{"formula": "freestanding polar orthorhombic (Pmn2_1) HfO2 (110) slab with 3 cation layers", "case": "indexed on a 3.4 × 5.1 × 3.8 Å cell, bare", "xc": "r2SCAN+rVV10", "remark": "not checked against measurements; the k-mesh can miss a band edge", "ionisation potential averaged over the two faces [eV]": 6.80, "mean of the top- and bottom-surface EAs [eV]": 2.71, "calculated energy band gap (counting any surface states) [eV]": 4.10}
{"formula": "freestanding (011)-oriented monoclinic ZrO2 (P21/c) thin film with a thickness of 8 cation layers", "case": "at -3% biaxial strain, bare", "xc": "one-shot HSE06 on r2SCAN+rVV10 orbitals and geometries", "remark": "this method missed its lab check; the k-mesh can miss a band edge", "ionization energy (IE) from the bulk VBM to the mean vacuum level of the two faces [eV]": 8.25}